{"formula": "3C-carborundum", "case": "Zn replacing Si, 3C polytype, charge 0, spin 1, about C3v symmetry, nucleus: Si with 4 C at 1.85 to 1.89 Å, 1.85 Å from the atom with the most spin, mean of 3 alike", "xc": "hybrid DFT (HSE06)", "remark": "the isotropic part lacks core polarization", "eigenvalue of A(²⁹Si) closest to zero [MHz]": 11.0, "intermediate-magnitude principal value of the ²⁹Si hyperfine tensor [MHz]": 11.0, "²⁹Si A-tensor eigenvalue of greatest magnitude [MHz]": 11.5}